DFT results

ordered AlOI₀.₇₅Br₀.₂₅ (Cm) was studied in rVV10, where its average volume per atom equals 19.6 A^3/atom.